MoS2 in P63/mmc, 2H polytype, in tension along [2-1-10], other stresses relaxed; rev-vdW-DF2 (remark: not checked against measurements; the structure may change to another form before the highest stress); nominal tensile strain at the stress maximum: 19.7 %
zinc-blende SiGe in F-43m, B on Ge's site next to a vacancy of Si, an ordered alloy, net spin 1 μB at charge 0 and 2 μB at charge -1; r2SCAN + one-dimensional multiphonon theory with HSE06 coupling (remark: the spin is unsure; from an extrapolated curve; other routes probably dominate; such values missed their lab check badly, and real capture can be far faster); electron capture cross-section σn at room temperature via direct multiphonon emission, defect charge q = 0 before capture: 1.2e-21 cm²
tBuCOOH adsorbed on 4H-SiC(0001), with one OH on each top Si atom, not dissociated, surface concentration 1.02E14 cm-2; r2SCAN+rVV10 (remark: an idealized termination); surface deformation energy: 0.18 eV; adsorbate distortion energy: 0.05 eV; ΔE_int of the deformed adsorbate and slab: -0.99 eV; E_ads,nl (nonlocal dispersion part of the adsorption energy): -0.30 eV
0.25 ML O(hcp)/Ru(0001)-(2×2), surface Ru atom (bonded to 9 Ru, and to S of the adsorbate; 1.1 Å below the adsorbate-free surface's top heavy atom) beside intact adsorbed BuSH, 0.99 nm⁻² coverage; r2SCAN+rVV10; shortest Ru–Ru bond: 2.60 Å; longest Ru-Ru bond distance: 2.72 Å; d(Ru–S_ads): 2.40 Å
gaseous PbH4, name: lead tetrahydride; ωB97X-D3(BJ); Pb–H distance (center to ligand): 1.742 Å; minimum H-Pb-H angle: 109 deg; maximum H-Pb-H angle: 110 deg
gaseous SiCp⁻, singlet, rearranged, anion of: (cyclopentadienyl)silicon; ωB97X-D3(BJ) (remark: a ground state's spin is unsure); zero-point energy: 2.211 eV
the transition state in the aqueous cleavage of the Ta-N bond of TaO(OH)2-NHTaO(OH)2 (a cluster model of the oxidised surface of a nitride of Ta) by OH⁻, 3 further explicit waters, etchant at 1 mol/L, hydrolysis; at this point: Ta-N breaks; B3LYP-D4/C-PCM; tantalum–nitrogen separation along the bond to the leaving group: 3.270 Å; absolute value of the imaginary frequency: 56 cm⁻¹
Si(100)-(2×1) with one OH and one H coadsorbed on each dimer in a non-alternating arrangement along the row, C atom (in a molecule with no bond to the surface; bonded to H and 2 O) of intact adsorbed HCOOH, 0.85 nm⁻² coverage; PBEsol ΔSCF on r2SCAN+rVV10 geometries (remark: not checked against measurements; at best metastable, as a reacted form is lower; less sure, as electrons probably drifted into a level that the hole pulls down; a charge-transfer final state, so the main line may lie higher); C 1s XPS chemical shift with respect to C bound to H and 2 O in gas-phase HCOOH: -2.97 eV